Computed values

hexagonal Fe3In [P63/mmc]; DFT (r2SCAN); net magnetic moment 1.96 μB per atom
MnNi2Zn [Fm-3m], (110) surface, 8.0 Å film; DFT (LDA); net magnetic moment 1.08 μB per atom
rhombohedral CCr2N3Ti2 [R-3m], (11-20) surface, 5.9 Å film; DFT (LDA); net magnetic moment 0.00 μB per atom
tetragonal FeMn4Ti5 [P4/mmm]; DFT-PBEsol; net magnetic moment 0.03 μB per atom
monoclinic HfO4V [P2/c]; LDA+SOC; net magnetic moment 0.17 μB per atom
tetragonal Co5Pd [P4/mmm], (110) surface, 7.2 Å film; WC; net magnetic moment 1.50 μB per atom
tetragonal Co4Pt [I4/m], (110) surface, 4.0 Å film; PBEsol+SOC; net magnetic moment 1.57 μB per atom
monoclinic PtS7Sn2TeV [Cm]; DFT (r2SCAN); net magnetic moment 0.13 μB per atom
rhombohedral Ge2Mn3 [R-3m]; DFT (r2SCAN); net magnetic moment 1.59 μB per atom
NpBr3 [P63/m], (0001) surface, 4.4 Å film; PBEsol+SOC; net magnetic moment 0.92 μB per atom
Ga2IrO6, (010) film, about 10 Å thick (on the ordered crystal's own axes), with S for the outermost O; DFT (r2SCAN); net magnetic moment 0.11 μB per atom
monoclinic AgNi3Pt2Rh3 [Cm]; DFT (r2SCAN); net magnetic moment 0.75 μB per atom
tetragonal GaMnNi2 [I4/mmm], (100) surface, 7.5 Å film; MS0; net magnetic moment 1.23 μB per atom
cubic Cs2F6NaTi [Fm-3m], (110) surface, 9.3 Å film; DFT (LDA); net magnetic moment 0.10 μB per atom
cubic FeMnTa2 [Fm-3m], (110) surface, 4.3 Å film; DFT-PBEsol; net magnetic moment 0.00 μB per atom
gamma′-AlNi3, (311) surface, 6.4 Å film; HSEsol; net magnetic moment 0.41 μB per atom
antiperovskite Mn4N [Pm-3m]; hybrid DFT (HSE06); net magnetic moment 3.00 μB per atom [expt.: saturation moment per atom 0.24 μB]
monoclinic CoFe8Pt2Rh [C2/m]; DFT-PBEsol; net magnetic moment 2.12 μB per atom
Co3O6Rb, (010) film, about 13 Å thick (on the ordered crystal's own axes), with Ir for the outermost Co; HSE12; net magnetic moment 0.20 μB per atom
orthorhombic EuZn2 [Imma]; DFT (r2SCAN); net magnetic moment 2.42 μB per atom
AgCuF3 [Pnma], (001) surface, 11.0 Å film; DFT-PBEsol (remark: doubtful); net magnetic moment 0.08 μB per atom
tetragonal Co4Ge6Mn [I-42m]; DFT (r2SCAN); net magnetic moment 0.45 μB per atom
cubic FeMnTi2 [Fm-3m]; DFT-PBEsol; net magnetic moment 0.11 μB per atom
AlNi4, (001) film, about 7 Å thick, with Ga for the outermost Al; DFT-PBEsol; net magnetic moment 0.22 μB per atom